Within r2SCAN+rVV10, HfI6Rb2 (I4/m, #87) is found to have a density ρ of 4.92 g/cm3, an E_hull (compound itself excluded from the hull) of -49 meV per atom and a cohesive energy of 3.28 eV/atom.
SrLaSn2As3 (R3m) was studied in r2SCAN+rVV10, where its density ρ equals 5.80 g/cm3, its E_hull (compound itself excluded from the hull) equals 30 meV per atom and its cohesive energy equals 4.15 eV/atom.
LaN4Os2Sr (P4/mmm, #123) was studied in r2SCAN, where its density ρ equals 9.49 g/cm3, its E_hull (compound itself excluded from the hull) equals -14 meV per atom, its cohesive energy equals 5.87 eV/atom and its density of states at the Fermi energy equals 0.27 per eV per atom.
AsCsO2 (P-4, #81) was studied in r2SCAN, where its density ρ equals 3.88 g/cm3 and its cohesive energy equals 3.89 eV/atom.
Mo3PSi2Zr3 (P-62m, #189) was studied in PBE, where its density ρ equals 7.21 g/cm3, its E_hull (compound itself excluded from the hull) equals 56 meV per atom, its cohesive energy equals 6.34 eV/atom and its density of states at the Fermi energy equals 0.91 per eV per atom.
Within optB86b-vdW, matlockite-type ClLaO is found to have a density ρ of 5.47 g/cm3 and an E_hull (compound itself excluded from the hull) of -217 meV per atom. As measured, it has a density of 5.41 g/cm³ (PbFCl type, X-ray density from lattice constants, X-ray diffraction).
BaCaNH (P63mc) was studied in r2SCAN+rVV10, where its density ρ equals 4.23 g/cm3, its E_hull (compound itself excluded from the hull) equals 34 meV per atom and its cohesive energy equals 3.72 eV/atom.
Sc2Sn7 (Pmmn, #59) was studied in r2SCAN, where its density ρ equals 6.75 g/cm3, its cohesive energy equals 3.70 eV/atom and its density of states at the Fermi energy equals 0.456 per eV per atom.
Within r2SCAN, InMg2Zn (Fm-3m, #225) is found to have a density ρ of 4.72 g/cm3, an E_hull (compound itself excluded from the hull) of 84 meV per atom, a cohesive energy of 1.88 eV/atom and a density of states at the Fermi energy of 0.32 per eV per atom.
Within r2SCAN, Ti3Te (Pm-3m) is found to have a density ρ of 6.38 g/cm3 and a density of states at the Fermi energy of 0.962 per eV per atom.
AlBaH5 (Pna21, #33) was studied in r2SCAN, where its density ρ equals 3.43 g/cm3, its E_hull (compound itself excluded from the hull) equals -42 meV per atom and its cohesive energy equals 2.91 eV/atom.
Cs4I6Mg (R-3c, #167) was studied in r2SCAN, where its density ρ equals 3.96 g/cm3, its E_hull (compound itself excluded from the hull) equals 14 meV per atom and its cohesive energy equals 2.73 eV/atom.
GeHgS4Zn (I-4, #82) was studied in r2SCAN, where its density ρ equals 4.90 g/cm3 and its E_hull (compound itself excluded from the hull) equals 26 meV per atom.
Within r2SCAN+rVV10, Pd4RbS2 (Cmmm, #65) is found to have a density ρ of 7.07 g/cm3, an E_hull (compound itself excluded from the hull) of 34 meV per atom, a cohesive energy of 4.05 eV/atom and a density of states at the Fermi energy of 0.78 per eV per atom.
O2Ti (Pmmn, #59) was studied in r2SCAN+D4, where its density ρ equals 3.99 g/cm3 and its E_hull (compound itself excluded from the hull) equals 66 meV per atom. When O2Ti (tetragonal) is measured, the density is 4.26 g/cm³ (colourless tetragonal form).
Ag2F6Si (Fm-3m, #225) was studied in vdW-DF-cx, where its density ρ equals 5.25 g/cm3 and its E_hull (compound itself excluded from the hull) equals 9 meV per atom.